First-principles data

Calculations on the O atom (of those within 4 Å) whose 1s level changes most at interstitial H (charge -1) in amorphous In-Zn-O with In:Zn = 2:1 with r2SCAN ΔSCF (remark: not checked against measurements; a learned potential made the glass; without the cell's charged background, about 0.2 eV higher per unit of positive charge; some sites may ionize in a larger cell; some sites aren't minima in HSE06; some sites include a lasting rearrangement of the glass; most sites probably have a lower form) yield a mean O 1s core-level binding-energy shift over 33 sites (relative to the O mean in the defect-free film) of -0.32 eV, an O 1s core-level binding energy shift relative to the O average in the defect-free film (minimum over 33 sites) of -1.07 eV, a highest O 1s core-level shift among 33 sites, relative to the mean O 1s binding energy of the defect-free film of 0.42 eV, an average O 1s BE shift for the 4 sites with 2 In and 1 Zn nearest neighbors (vs. the O mean in the defect-free film) of -0.51 eV, an average O 1s BE shift for the 4 sites with 2 In and 2 Zn nearest neighbors (vs. the O mean in the defect-free film) of -0.19 eV and a mean O 1s binding energy of the 6 sites bound to 3 In minus that of all O atoms in the defect-free film of -0.63 eV. Calculations on an H on metal at interstitial H (charge -1) in Ga$_{2}$O$_{3}$ in the amorphous phase with HSE06 on r2SCAN geometries (remark: such values missed their lab check, which had only other elements; a learned potential made the glass; some sites aren't minima in HSE06; some sites include a lasting rearrangement of the glass; most sites probably have a lower form) yield an unsigned quadrupolar coupling C_Q of the ²H nucleus, average of 33 sites of 0.077 MHz, an unsigned quadrupolar coupling C_Q of the ²H nucleus, lowest value among 33 sites of 0.043 MHz, a max. absolute ²H QCC (C_Q, 33 sites) of 0.109 MHz, a variability (1 SD) in the magnitude of the ²H QCC (C_Q) across 33 sites of 0.016 MHz, a site-averaged ²H quadrupolar coupling magnitude abs(C_Q) over 17 sites bonded to 1 Ga of 0.081 MHz and a site-averaged ²H quadrupolar coupling magnitude abs(C_Q) over 16 sites bonded to 2 Ga of 0.074 MHz. Calculations on the reaction Ta(NH2)Cp2* → TaCp2* + NH2* on N-terminated ε-TaN(10-11) with harmonic transition-state theory on optB88-vdW//rev-vdW-DF2 (remark: the same calculation in rev-vdW-DF2 missed its lab check on barriers) yield a lg(k$_{fwd}$/s⁻¹) at 200 °C of 6.0, a lg(k$_{fwd}$/s⁻¹) at 300 °C of 7.1, a lg(k$_{fwd}$/s⁻¹) at 400 °C of 7.9 and a log10 k$_{b}$ (s⁻¹ per site, unit coverages) at 300 °C of -1.3. Calculations on HfO$_{2}$ in the monoclinic P21/c phase, V substituting on 12.5% of cation sites and N on 6.25% of anion sites (cell and ions relaxed to zero stress, single Hf$_{28}$V$_{4}$O$_{60}$N$_{4}$ SQS cell) with HSE06 yield a mean static k value at fixed strain of 18.9, a lowest principal clamped static permittivity ε^S of 16.8, an intermediate principal value of the clamped static dielectric tensor of 19.5 and a largest principal static ε$_{r}$ at constant strain of 20.6. With r2SCAN, we obtain for Mn at the Rh(111)/α-quartz SiO$_{2}$(0001) coincidence interface with O-terminated SiO$_{2}$ (site of lowest segregation energy, one solute atom per 0.81 nm², near-coincidence match of 13:4 surface cells, in-plane rotation 13.9°, misfit accommodated by straining SiO$_{2}$ -1.5% and -1.5%) (remark: an idealized interface, with no sites tried inside the SiO2) a Bader charge on the Mn solute atom of 1.59 e, an on-site moment of the Mn solute by Hirshfeld population analysis of 3.29 Bohr magnetons and a Voronoi volume of the Mn solute of 11.0 Å^3. Calculations on diamond(100)-(2×1), with one H on each dimer atom, after replacing 11.9 H per nm² by Cl (1.01 nm² cell) with r2SCAN+rVV10 (remark: from a provisional projection) yield a Cl-C ICOHP (avg.), added Cl attached to 1 C of -8.56 eV and a ⟨ICOBI⟩(Cl–C), added Cl, CN_C = 1 of 0.99. Calculations on the surface reaction H$_{2}$O* + F* → HF* + OH* on an Al/Cu-terminated η2-CuAl(001) slab in the b < c < a axis setting with rev-vdW-DF2 (remark: this method missed its lab check; a lower minimum lies just before the saddle) yield an activation energy E$_{a}$ (reference: reactants adsorbed separately) of 1.11 eV. Calculations on an O atom (bonded to 2 In and 1 Zn; 3.33 Å from the defect) at interstitial H (charge -1; as a hydroxyl; nearest metals Zn at 2.4 Å, Zn at 2.5 Å, In at 2.9 Å, Zn at 3.0 Å and In at 3.1 Å) in amorphous In-Zn-O with In:Zn = 1:2 with LAK on r2SCAN geometries (remark: such values missed their lab check; a learned potential made the glass; it may ionize in a larger cell; metals trap two of the electrons, and in HSE06 such forms are almost never as stable as charge +1; includes a lasting rearrangement of the glass) yield a ¹⁷O quadrupolar coupling constant C_Q of 1.20 MHz. Calculations on a Ti-site vacancy in tetragonal strontium titanium trioxide (net magnetization 0 μB (q = -2), 1 μB (q = -3), metastable geometry for q = -2) with HISS (remark: one charge is never the lowest (negative U); depends on the cell's size; may include a distortion of the host itself; this method missed its lab check) yield a charge-state transition level (-3/-2) referenced to the VBM of 1.99 eV and a charge-state transition level (-3/-2) under the CBM of 2.07 eV. With r2SCAN on r2SCAN+rVV10 geometries, we obtain for γ-InSe (R3m) with Cd on 2% of the In sites (3.4×10²⁰ cm⁻³) (bulk layered crystal, periodic array of neutral dopants, site beside 3 Se and 1 In (in its layer's upper half, along z), at the undoped r2SCAN+rVV10 lattice, site symmetry 3m, no spin-orbit coupling) (remark: not checked against measurements; another form is close in energy, and other methods may prefer it) a number of mobile holes per impurity atom of 1. With r2SCAN+rVV10, we obtain for the reaction Si-C + HBr → Si-Br + H-C of one molecule with one Si-C bond in a-SiOCN (11 at.% H, Si$_{40}$O$_{40}$N$_{18}$C$_{10}$H$_{14}$ supercell) (at one 1.98 Å bond picked for a low transition state and for a low product, with the attacked Si bonded to 2 O, 1 N and 1 C, and the leaving C to 2 H and 2 Si at angles of 97°, 109° and 140° to the bond, in the product) (remark: the glass is a bond-switching model) a separation between the Si under attack and the departing C of 3.57 Å, a distance of the molecule's bromine atom from the attacked silicon atom of 2.22 Å, a r(Br_mol···H_transferred) of 3.91 Å and a d(C_leaving–H_transferred) of 1.09 Å. Calculations on a C atom (bonded to H, 2 C and Mg; one of 6 alike) of intact adsorbed MgCp2 on bare TiN(100) surface (areal coverage of 0.86 per square nanometer) with r2SCAN on r2SCAN+rVV10 geometries (remark: partly dissociated, with a bond stretched by over 18%) yield a ground-state Bader charge of C of -0.17 e and a range of initial-state C 1s core-level shifts among like atoms (max − min) of 0.14 eV. With rev-vdW-DF2, we obtain for dissociation of adsorbed Si$_{2}$H$_{6}$ into SiH$_{3}$SiH$_{2}$* and H* on Si-terminated Mo$_{3}$Si(110) bearing 3.0 CO per nm² (simulation cell of 1.35 nm² in the surface plane) (remark: the saddle has no imaginary mode on a rigid slab) a d$_{TS}$(Si-H), breaking bond of 1.96 Å, a q$_{ads}$(TS), net Bader charge of -0.83 e and a zero-point energy contribution to the forward activation barrier of -0.05 eV. With harmonic transition-state theory on RPBE//rev-vdW-DF2, we obtain for CH$_{3}$CH$_{2}$OH* → CH$_{3}$CH$_{2}$O* + H* on Mo(110) precovered with 1.7 C$_{6}$H$_{6}$/nm² (simulation cell of 1.75 nm² in the surface plane) a log10 k$_{b}$ (s⁻¹ per site, unit coverages) at 300 °C of 0.0. With r2SCAN+rVV10, we obtain for the etch step (*O)SiF3 + HCl(g) → *OH + SiClF3(g) (HCl breaking the last Si-O back bond; once the site has reacted with 2 HF) on a-SiO$_{2}$ (1.4 free OH nm⁻²) (initial d(Si-F) = 1.56, 1.57, 1.58 Å and d(Si-O) = 1.59 Å at the reacting Si, 1.59 Å bond broken, cell area 1.45 nm²) (remark: not checked against measurements; one patch of a glass that a learned potential made; one site of one small amorphous model; the surface is metastable, as it has a lower form) a pre-reaction adsorption energy (negative = favorable) of -0.27 eV, a ΣE(isolated products) − ΣE(isolated reactants) of 0.55 eV, a rxn energy (sep. reactants → sep. products, best site found) of 0.44 eV, an energy change on forming the adsorbed products from the separated reactants of 0.10 eV and an energy required to desorb the volatile reaction product of 0.45 eV. Calculations on F-43m InAs with [Sb_As] = 1.1×10²¹ cm⁻³ (6.25% of As sites) (periodically repeated neutral impurity, at the pure host's r2SCAN+rVV10 lattice constants, SOC not included) with r2SCAN (remark: the same calculation in HSE06 missed its lab check) yield a theoretical doping-induced change in the separation of the host-like conduction and valence band edges of 0.031 eV. With rev-vdW-DF2, we obtain for the band of the symmetric Si-H stretch of SiH2 bonded to two Ge (one mode per cell) at the reacting site before the step SiH2* → SiH* + H* (bridging neighbouring atoms of two dimers in one row (Ge and Ge)) on otherwise clean Si(001)-2×1 (2.4 nm² cell) a harmonic frequency of 2080 cm-1. Calculations on an O atom (in H3OSi; bonded to H and Si, and to Hf of the surface) of the adsorbed product of the step O-SiH2(NEt2)* + H2O → O-SiH2(OH)* + HNEt2 (earlier: SiH2(NEt2)2 binds at O-H and loses NEt2 as HNEt2) on hydroxylated ($\bar{1}$11) face of monoclinic-phase HfO$_{2}$ bearing 2.3 terminal and 2.3 bridging OH groups per square nanometer (areal coverage of 0.76 per square nanometer) with HSE06 ΔSCF on r2SCAN+rVV10 geometries (remark: its lab check passed, but had no case like this; the product may have lower forms) yield a BE(O 1s) relative to E$_{vac}$ of the surface prior to adsorption (single-line experimental calibration) of 537.75 eV and a ΔE$_{B}$(O 1s) relative to the substrate line of 2.55 eV. With PBEsol ΔSCF on r2SCAN+rVV10 geometries, we obtain for an Al atom (in CH3Al; bonded to C, and to 3 Pt of the surface) of reacted AlMe3 (split into CH3Al (on Pt) and 2 × CH3 (on Pt)) on Pt(111) (clean surface) (areal coverage of 0.94 per square nanometer) (remark: its lab check passed, but had no case like this; its calibration, in a metal, may not carry over; other products may be lower) an Al 2p3/2 binding energy (referenced to the Fermi level, calibrated to one measured line) of 72.42 eV. With optB88-vdW//rev-vdW-DF2, we obtain for the reaction Rh(CH$_{2}$CHCH$_{2}$)$_{3}$* + H* → Rh(CH$_{2}$CHCH$_{2}$)$_{2}$* + CH$_{3}$CHCH$_{2}$* on Rh(211) precovered with 11.2 H per nm² (simulation cell of 1.78 nm² in the surface plane) (remark: the same calculation in rev-vdW-DF2 missed its lab check on clean surfaces' barriers; a lower path, on which other bonds change too, may exist; the barrier may be too low, as DFT didn't follow the whole path) an activation energy E$_{a}$ (reference: reactants adsorbed separately) of 0.44 eV. Calculations on an interstitial H atom neighboring a Si-on-N antisite defect in β-trisilicon tetranitride [P6$_{3}$/m] (N site with 3 Si ligands, mean bond length 1.74 Å, net spin moment 0 μB when the charge is +2 and 1 μB when it is +1, metastable geometry at charge +2) with HSE06 (remark: one charge is never the lowest (negative U); the pair isn't bound at some charges; such energies were too low in their lab check) yield a photon energy of vertical emission on electron capture at charge +2, if radiative of 2.56 eV, an optical ionization energy (vertical) for electron detrapping from charge +1 of 5.67 eV, a photon energy of vertical emission on hole capture at charge +1, if radiative of 0.10 eV and a vertical hole photoionization energy of the defect in charge state +2 of 3.21 eV. Calculations on gaseous BF(NH2) (name: amidofluoroboron) with G0W0@ωB97X-D3(BJ)//ωB97X-D3(BJ) (remark: not checked against measurements) yield an IE of occupied level 1, numbered from the top with degenerate levels merged of 8.9 eV, an IE of occupied level 2, numbered from the top with degenerate levels merged of 11.7 eV, an IE of occupied level 3, numbered from the top with degenerate levels merged of 15.5 eV, an IE of occupied level 4, numbered from the top with degenerate levels merged of 15.9 eV, an IE of occupied level 5, numbered from the top with degenerate levels merged of 16.3 eV and an IE of occupied level 6, numbered from the top with degenerate levels merged of 17.5 eV. Calculations on planar-constrained hexagonal h-AlN with 8.33% of the cations replaced by Sr and 8.33% by Ti (cell and ions relaxed to zero stress, single Al$_{40}$Sr$_{4}$Ti$_{4}$N$_{48}$ SQS cell) with r2SCAN+rVV10 yield an Al effective coordination number of 4.3, an average bond length of Al of 1.956 Å, a Sr effective coordination number of 5.0, an average bond length of Sr of 2.312 Å, a Ti effective coordination number of 4.8 and an average bond length of Ti of 1.998 Å. With HSE06, we obtain for substitutional Nb on the Zr site neighboring substitutional N on the O site in m-zirconium(IV) oxide (lowest-energy structure taken separately for each charge) (remark: the pair may not be bound; its two charges lie on unlike sites or axes; not checked against measurements) a charge-state transition level (-2/-1) referenced to the VBM of 4.84 eV, a pressure derivative of the (-1/-2) level position above the valence-band maximum of 22 meV/GPa and a pressure coefficient of the depth of the (-1/-2) charge transition level below the conduction band edge of -26 meV/GPa.